Computed values

Q: What does ωB97X-D3(BJ) give for gaseous BClI⁺ (singlet, cation of: chloroiodoboron)?
A: The Hirshfeld charge on B is 0.31 e, the Hirshfeld charge on Cl is 0.25 e and the Hirshfeld charge on I is 0.44 e.

Task: estimate the LC-ωPBE-D3(BJ)/SMD//B3LYP-D4 result for the aqueous cleavage of the In-O bond of In(OH)2(H2O)-OSn(OH)3 (a cluster model of an oxide of In, Ga, Zn or Sn, such as IGZO or ITO) by oxalic acid (pathway with the entering group first bound to the metal, at 1 M etchant with 3 more explicit waters) (remark: this method missed its lab check; no saddle was found, so a constrained structure stands in for it; includes the metal's uptake of water; the metal may hold too few waters; forms with a further bridge, which can be much lower, were left out).
Answer: G(TS2) − ΣG(isolated reactants) for the In–O bond-forming step at 25 °C -12.1 kJ/mol

Q: What does r²SCAN+rVV10 give for the reaction HF(g) → F(surface) + 1/2 H2(g) on F-covered Mo(100) at a coverage of 1.3 F atoms/nm², starting from the clean surface (lateral cell area of 0.79 nm²) (remark: this method missed its lab check; a rebuilt layer, which a real surface needn't reach; r2SCAN+rVV10's magnetism here may be an artefact)?
A: The average ΔE of reaction over the coverage range from zero to the present coverage is -1.80 eV.

Q: What does DFT (r2SCAN) give for an O atom (of a hydroxyl; neighbours In at 2.20 Å (which has 6 O), Zn at 2.23 Å (4 O), In at 2.33 Å (6 O); H at 0.974 Å; 0.97 Å from the defect) at interstitial H (charge +1; as a hydroxyl; nearest metals In at 2.6 Å, Zn at 2.6 Å, In at 2.7 Å, In at 2.8 Å and Ga at 3.2 Å) in amorphous InGaZnO_x (In/Ga/Zn molar ratio 4/1/1) (remark: not checked against measurements; a learned potential made the glass; without the cell's charged background, about 0.2 eV higher per unit of positive charge; with the core hole its sign may differ)?
A: The initial-state contribution to the O 1s binding energy shift from the average over O atoms in the defect-free film is 1.44 eV and the ΔE$_{B}$(O 1s, initial state) with respect to the same site in the defect-free cell is 1.56 eV.

Task: estimate the DFT-PBEsol result for monoclinic (P21/c) ZrO2 with Ca on 3.12% of the cation sites, compensating vacancies on 1.56% of the O sites and uncompensated vacancies on 1.56% of the O sites (stress-free, one quasi-random Zr31CaO62 cell) (remark: not checked against measurements).
Answer: shortest lattice parameter of the pseudocubic cell 5.136 Å, intermediate-length cell edge in the pseudocubic setting 5.212 Å and max(a$_{pc}$, b$_{pc}$, c$_{pc}$) 5.300 Å

Q: What does ωB97M-V/C-PCM//B3LYP-D4 give for HF-assisted hydrolysis of the Si-Br bond of SiH$_{2}$(SiH$_{3}$)-Br (cluster model of halogen-etched Si) in water (3 additional explicit H₂O, etchant at 1 mol L⁻¹, alternative pathway (direct, no adduct) rather than the lowest found) (remark: this method missed its lab check; rough, as a constrained structure stands in for a saddle)?
A: The overall free-energy barrier ΔG‡ (25 °C, largest climb from the reactants or any earlier minimum) is 43.9 kJ/mol.

Task: estimate the r²SCAN-D4//rev-vdW-DF2 result for solid Rh(acac)3 (molecular crystal, space group P21/c, 4 formula units per primitive cell, hypothetical packing copied from the Cr analogue) (remark: the same calculation in rev-vdW-DF2 missed its lab check on differences between like compounds; melting and decomposition are ignored; this method overstates metal-organics' vapor pressures, on average over tenfold).
Answer: log10 vapour pressure (Pa) at 25 °C -4.2, log10 vapour pressure (Pa) at 100 °C 0.5, log10 vapour pressure (Pa) at 150 °C 2.7, log10 vapour pressure (Pa) at 200 °C 4.3 and sublimation point at 1 Torr 410 K

Q: What does ωB97M-V//ωB97X-D3(BJ) give for the gas-phase ion-pair formation e⁻ + CF3SO3H → CF3SO2⁺ (as loosely held pieces) + OH⁻ + e⁻ (parent molecule: trifluoromethanesulfonic acid) (remark: not checked against measurements)?
A: The thermochemical threshold E$_{th}$(0 K) is 11.40 eV.

Task: estimate the ωB97M-V//ωB97X-D3(BJ) result for the gas-phase dissociation AlMe3(NMe3) → AlMe3 + NMe3 (remark: not checked against measurements).
Answer: D_0 1.18 eV

Task: estimate the DFT (r2SCAN) result for N on O's site in amorphous In-Zn oxide (In:Zn = 1:5) (charge 0, with N bonded to Zn at 1.94 Å, Zn at 1.97 Å, Zn at 2.03 Å, In at 2.28 Å) (remark: a learned potential made the glass).
Answer: Bader charge of that N -1.20 e

Q: What does HSE06 on r²SCAN geometries give for S_As at the perfect screw dislocation in cubic AsGa [F$\bar{4}$3m, cubic] (Burgers vector 1/2⟨110⟩, line along ⟨110⟩, core structure: glide set, reconstructed with a double period, one defect per 16.0 Å of line) (remark: not checked against measurements)?
A: The ground-state charge of the core-segregated defect with E$_{F}$ at the middle of the band gap is -1 e, the stable q (bulk site, E$_{F}$ − E$_{V}$ = E$_{g}$/2) is 1 e and the (+1/-1) transition level above the bulk valence band maximum for the defect at the dislocation core is 0.65 eV.

Task: estimate the RPBE result for a Zn$_\text{Rh}$ center in face-centered cubic Rh (remark: the same calculation in PBEsol missed its lab check).
Answer: relaxation volume ΔV$_{rel}$ 0.2 Å3, biaxial strain coefficient of the formation energy, (111) plane, tensile strain positive -4 meV/% and ∂E$_{form}$/∂ε for [100] uniaxial loading with free lateral relaxation, tensile strain positive -1 meV/%